Simulation summary

Pt3NiS8 (space group R-3m) by HSE06+D3 => calculated E_g 0.85 eV
AgPt (space group R-3m, #166), 5 GPa by PET-MAD-S 1.6 (machine-learned potential) => V/N 15.6 Å^3/atom
C12H14Cl2P2O8 (space group P-1, #2) by rVV10 => E_f -0.09 eV per atom
lead metatantalate (space group P4/mmm, #123) by MACE-MPA-0 (machine-learned potential) => bulk elastic modulus 194 GPa